Simulation summary

formula & symmetry & system & method & remark & result \\
\hline
AlCoO$_{3}$ & No. 161 & - & r2SCAN & - & net moment 0.00 μB/atom \\
PbRh$_{2}$La$_{2}$(010) surface & No. 65 & - & RPBE & on the La side of (010), nearest to Rh & barrier to splitting gaseous N2 in RPBE 1.59 eV \\
barium bromide & No. 61 & - & r2SCAN+U ΔSCF, scaled to measurement & - & estimated energy of Eu²⁺'s lowest 4f-5d absorption 3.24 eV \\
strontium orthovanadate & No. 166 & - & r2SCAN & - & electron self-trapping energy 0.85 eV; depth of the self-trapped electron's level 2.00 eV; depth of the level of an electron self-trapped on V 2.00 eV \\
ordered Mg$_{0.75}$Zn$_{0.25}$O(100) surface & No. 221 & - & r2SCAN & - & surface energy 1.02 J/m2 \\
SnHf$_{3}$B(310) surface & No. 221 & - & r2SCAN+rVV10 & - & surface energy 2.16 J/m2 \\
Sn$_{3}$Zn$_{4}$PbO$_{12}$ & No. 146 & - & DD-r2SCANH with spin-orbit coupling & - & calculated band gap 3.19 eV \\
H/diamond(111) at a strain of +3% & - & - & VASP (HSE06) & - & electron affinity -1.12 eV \\
BiCa$_{26}$S$_{27}$ & No. 139 & - & r2SCAN & - & energy of formation -2.35 eV/atom \\
Nb$_{4}$Ba$_{2}$O$_{7}$(001) surface & No. 139 & - & r2SCAN+rVV10 & - & work function 1.13 eV \\
Pt$_{2}$LaB(10$\bar{1}$1) surface & No. 180 & - & r2SCAN+rVV10 & - & surface energy 1.68 J/m2 \\
HT-TiPtGe & Pnma & (101) surface & r2SCAN & - & work function 4.23 eV \\
Lu$_{2}$SiI$_{2}$ & No. 166 & - & HSE06 & - & calculated band gap 0.45 eV \\
W deformed by −1% (glide) and +1% (normal) & - & - & PBE in a virtual crystal & - & unstable fault energy 2.08 J/m²; tetragonal shear modulus C′ 166 GPa; Peierls stress 1.34 GPa \\
ThRe2Si2C & P4/mmm & - & r2SCAN & - & calculated band gap 0.00 eV \\
DyNiPt3Al5 & Cm, #8 & - & r2SCAN & - & density 9.92 g/cm³; energy above competing phases 157 meV/atom; states at Fermi level 0.15 per eV per atom \\
NpLiO$_{4}$ & No. 65 & - & r2SCAN+rVV10 & - & density 7.19 g/cm³; energy above competing phases 32 meV/atom; cohesive energy 5.57 eV/atom \\
TbTc2Si2(112) surface & I4/mmm, #139 & - & r2SCAN & - & surface energy 1.83 J/m2 \\
BaPbO$_{4}$H$_{4}$ & No. 3 & - & r2SCAN+rVV10 & - & density 5.27 g/cm³; energy above competing phases 66 meV/atom \\
AlB2-type Al$_{2}$Th(10$\bar{1}$1) surface & - & - & r2SCAN+rVV10 & - & work function 4.05 eV \\
RhCaGe & No. 129 & - & PBEsol & - & density 6.04 g/cm³; states at Fermi level 0.51 per eV per atom \\
Y2CF2 & P-3m1 & - & HSE06 & - & calculated band gap 1.97 eV \\
SnNi$_{2}$Dy$_{2}$(112) surface & No. 71 & - & RPBE & - & barrier to splitting gaseous N2 in RPBE 1.01 eV; barrier to splitting adsorbed N2 in RPBE 1.17 eV; transition-state energy for splitting N2 in RPBE 1.01 eV; adsorption energy of whole N2 in RPBE -0.17 eV; energy of N2's fragments side by side in RPBE -0.31 eV \\
Ac2AgAu & Fm-3m & (111) surface & PBE & - & surface energy 0.72 J/m2 \\
FeThH$_{6}$ & No. 166 & - & r2SCAN & - & density 7.35 g/cm³; energy above competing phases 102 meV/atom; cohesive energy 3.39 eV/atom \\
PtRuAc$_{2}$Ge$_{2}$ & No. 44 & - & r2SCAN & - & volume 24.4 Å³/atom \\
2H-lead diiodide(01$\bar{1}$2) surface & No. 164 & - & r2SCAN+rVV10 & - & surface energy 0.20 J/m2 \\
SmPd2Si2 & I4/mmm, #139 & interstitial hydrogen & r2SCAN & 4f moments left out & binding energy of one added H atom -0.49 eV; volume that one added H atom takes up 3.0 Å³; change of the cell's net moment with one H atom added 0.00 μB \\
cadmium orthogermanate & No. 70 & - & r2SCAN & - & net moment 0.00 μB/atom \\
DyCu2Si2 & I4/mmm & - & r2SCAN & - & energy of formation -0.64 eV/atom \\
Co$_{2}$Pr$_{2}$Si$_{2}$I & No. 15 & - & r2SCAN & 4f levels left out & calculated band gap 0.00 eV \\
Cu$_{3}$GeS$_{3}$Br & No. 6 & - & r2SCAN & - & density 4.70 g/cm³; energy above competing phases 37 meV/atom; states at Fermi level 0.06 per eV per atom \\